DFT results

crystal	symmetry	system	theory	remark	surface energy [J/m²]	measured
Ge (germanium)	P6_3/mmc	(0001) facet, 17.4 Å slab	r²SCAN+SOC	doubtful: it includes the strain energy of another functional's geometry	0.27	Ge (Fd-3m): surface energy 1.06 J/m² ({111} implied)
Al3GaN3P	P3m1	(11-20) facet, 8.3 Å slab	revPBE	doubtful: it includes the strain energy of another functional's geometry	0.81	-